* RhCl adsorbate on Rh(100): rev-vdW-DF2 shortest Rh_ads–Rh_surf distance 2.52 Å, Rh-Cl bond length of the adsorbed species 2.19 Å
* one adsorbed iridium atom at a step with a triangular microfacet (B type) on the (0001) surface of zirconium: transition-state theory on RPBE with PBEsol's prefactor (remark: the same calculation in r2SCAN+rVV10 missed its lab check on barriers; the program warned about an electronic state; the slab's magnetism may be an artefact) interlayer mass-transport rate per path, hopping mechanism, downward, at 25 °C 1.2e-18 s⁻¹, interlayer mass-transport rate per path, hopping mechanism, downward, at 100 °C 1.5e-12 s⁻¹, interlayer mass-transport rate per path, hopping mechanism, downward, at 250 °C 1.3e-05 s⁻¹, interlayer mass-transport rate per path, hopping mechanism, downward, at 400 °C 0.088 s⁻¹